With rev-vdW-DF2, we obtain for the band of the bend of OH bonded to Hf and Si (one mode per cell) at the reacting site after the step In-O-H* + HfCl4 → In-O-HfCl3* + HCl (earlier: InMe3 binds at O-H and loses Me as CH4, then H2O replaces the grafted group's Me with OH, releasing CH4 (twice)) on α-cristobalite SiO2(101) with 4.9 single silanols per nm² (1.6 nm² cell) (remark: such values missed their lab check in r2SCAN+rVV10; the product may have lower forms) a harmonic wavenumber of 1207 cm-1.